DFT results

WTe3O12 (R-3) | r2SCAN | electronic dielectric permittivity εel (r2SCAN meta-GGA): 4.85